Within PBEsol, the neutral point defect V_{S} (next to 4 Ca and 2 Sr) in tetragonal ordered Sr0.8Ca0.2S (No. 139) (pure-element reservoirs, 30-atom supercell) is found to have an E_f of 4.8 eV.
Within HSE06, a (001)-oriented low-temperature orthorhombic sodium cyanide surface (No. 59) (9.7 Å slab) is found to have a computed direct gap Eg,dir of 6.120 eV.
a (100)-oriented tetragonal BaFeP surface (No. 129) (9.5 Å slab) was studied in HSE06, where its computed band-gap energy equals 0.0 eV.
The neutral point defect Al_{i} in tetragonal ScZr9Al2 (No. 123) (cell size N_atoms = 24) was studied in v2-sregTM, where its density of electronic states g(E) within roughly 0.4 eV on either side of the Fermi level equals 1.019 states/eV per atom.
Within HSE12s, the point defect Re_{Pd} (site 2 of 2) in D022 TaPd3 (No. 139) (with 16.7% rhenium) is found to have a density of electronic states g(E) within roughly 0.4 eV on either side of the Fermi level of 0.607 states/eV per atom.
Within rSCAN, the point defect Sr_{Zr} in tetragonal Co2ZrSi2 (No. 139) (sublattice concentration 1/5) is found to have a density of electronic states g(E) within roughly 0.4 eV on either side of the Fermi level of 0.516 states/eV per atom.
Within r2SCAN, Zr2RuGe2 (P4/mbm) is found to have a density of electronic states g(E) within roughly 0.2 eV on either side of the Fermi level of 0.317 states/eV per atom.
RaBiO2I (Cmcm) was studied in PET-MAD-S 1.6 (machine-learned potential), where its lowest zone-center optical phonon frequency (negative if imaginary) equals 49.45 cm⁻¹.
The point defect S_{As} in orthorhombic Rb2GeAs2 (No. 72) (sublattice concentration 1/12) was studied in PET-OMat-S (machine-learned potential) (remark: doubtful: this method may have relaxed the cell to another structure than the given one), where its substitution energy equals -0.8 eV.
Within PBEsol, orthorhombic barium chromate(VI) (BaCrO4) (No. 63) is found to have a G_VRH of 15.38 GPa, an isotropic Young's modulus in the Voigt–Reuss–Hill (VRH) scheme of 41.36 GPa, a Poisson's ratio (Hill) of 0.345, a vL (polycrystal) of 4.028 km/s and an isotropic aggregate VS of 1.959 km/s.
a (100)-oriented orthorhombic ordered InAs0.4Sb0.6 surface (No. 44) (9.0 Å slab) was studied in PBEsol, where its electron affinity χ equals 3.9 eV.
Within HSE03, a (001)-oriented tetragonal Ta3Au2 surface (No. 139) (7.6 Å slab) (remark: doubtful: it includes the strain energy of another functional's geometry) is found to have a surface energy σ of 1.8 J m⁻².